Task: estimate the r²SCAN result for titanium substituting for aluminum (site 1 of 2) in D022 TaAl3 (with 2.08% titanium).
Answer: a-axis lattice constant 3.846 Å, unit cell dimension c 8.488 Å, average distance from the dopant site to its 12 nearest neighbors 2.827 Å and lattice volume change on a per-atom basis 0.361 %